DFT results

With r2SCAN meta-GGA, we obtain for HoTl3 (110) (Pm-3m, No. 221) (outermost layer half a plane of Tl, subsurface HoTl) a surface energy of 0.67 J/m2.
Calculations on the (100) surface of NiV2O6·4H2O (C2/c) (ending in O over VH) with r2SCAN+U yield a surface energy of 0.24 J/m2.
Calculations on Ca3In2P4 (100) (Pnnm, No. 58) (outermost layer half a plane of Ca, subsurface In) with r2SCAN meta-GGA yield a surface energy of 0.64 J/m2.
With r2SCAN meta-GGA, we obtain for Zr4SiC3 (10-10) (P63/mmc, No. 194) (outermost layer Si (out of Zr2SiC2), subsurface 2 Zr (out of Zr4C2), 2 C (out of Zr2SiC2), Zr2Si (out of Zr2SiC2), Zr2C2 (out of Zr4C2), Zr2C2 (out of Zr2SiC2) and Zr2SiC2) a surface energy of 1.90 J/m2.
Calculations on ordered CdTe0.8S0.2 (11-20) (R3m, No. 160) (outermost layer Cd5Te4S, subsurface Cd5Te4S) with r2SCAN+rVV10 yield a surface energy of 0.33 J/m2.
Calculations on AgTe2Se (110) (I4mm, No. 107) (outermost layer AgTe2Se, subsurface AgTe2Se) with r2SCAN+rVV10 yield a surface energy of 0.36 J/m2.
Calculations on the (110) surface plane of zinc tetraborate (ZnB4O7) (Cmcm, No. 63) (outermost layer BO, subsurface 3 O) with r2SCAN meta-GGA yield a surface energy of 0.63 J/m2.
Calculations on Ho2Zn(SO4)2(TeO3)2 (010) (P-1, No. 2) (outermost layer O, subsurface O and OTe) with r2SCAN meta-GGA yield a surface energy of 0.37 J/m2.
Calculations on K3AuSn4 (110) (Pmmn, No. 59) (outermost layer half a plane of K, subsurface K and Sn) with r2SCAN meta-GGA yield a surface energy of 0.21 J/m2.
Calculations on Nb2Al (100) (P42/mnm, No. 136) (outermost layer Al, subsurface 2 Nb) with r2SCAN meta-GGA yield a surface energy of 2.35 J/m2.
Calculations on Dy5S7 (010) (C2/m, No. 12) (outermost layer Dy5S7, subsurface Dy5S7) with r2SCAN meta-GGA yield a surface energy of 1.18 J/m2.
Calculations on the (112) surface of Ba2Pd4AgSb3 (P-4m2) (ending in PdSb over Ba2Pd2AgSb) with r2SCAN meta-GGA yield a surface energy of 0.70 J/m2.
Calculations on the (101) surface plane of niobium(IV) oxide (NbO2) (I41/a, No. 88) (outermost layer 2 O, subsurface 2 O and Nb) with r2SCAN meta-GGA yield a surface energy of 1.43 J/m2.
Calculations on AuSc3O6 (110) (P-1, No. 2) (outermost layer O, subsurface O and O) with r2SCAN meta-GGA yield a surface energy of 0.85 J/m2.
With r2SCAN+rVV10, we obtain for the (001) surface of Cs2GeSe4 (C2/m) (ending in Se over Cs) a surface energy of 0.22 J/m2.
Calculations on the (101) surface of Sc2Co (I4/mcm) (ending in Sc over Co) with r2SCAN meta-GGA yield a surface energy of 1.45 J/m2.
Calculations on the (010) surface plane of magnesium silicon diphosphide (MgSiP2) (Pna21, No. 33) (outermost layer P, subsurface MgSi) with r2SCAN meta-GGA yield a surface energy of 0.77 J/m2.
With r2SCAN meta-GGA, we obtain for AgCu2SbSe4 (102) (I-42m, No. 121) (outermost layer 2 Se, subsurface AgCu2Sb) a surface energy of 0.30 J/m2.
Calculations on PdAu4 (110) (C2/m, No. 12) (outermost layer Au, subsurface Au and Pd) with r2SCAN meta-GGA yield a surface energy of 1.27 J/m2.
With r2SCAN meta-GGA, we obtain for MgAl2 (101) (I41/amd, No. 141) (outermost layer Mg, subsurface Al, Mg and Al) a surface energy of 0.94 J/m2.
Calculations on Cr3Si-type triniobium aluminide (100) (outermost layer half a plane of Nb, subsurface Nb2Al) with r2SCAN meta-GGA yield a surface energy of 2.22 J/m2.
Calculations on Ca3BiO6 (10-11) (R-3, No. 148) (outermost layer half a plane of Bi, subsurface CaO2) with r2SCAN meta-GGA yield a surface energy of 0.63 J/m2.
With r2SCAN meta-GGA, we obtain for the (001) surface of ErAuAl (Pnma) (ending in Er over Au) a surface energy of 1.55 J/m2.
With r2SCAN meta-GGA, we obtain for γ-SrRh2As2 (001) (outermost layer half a plane of Sr, subsurface As) a surface energy of 0.67 J/m2.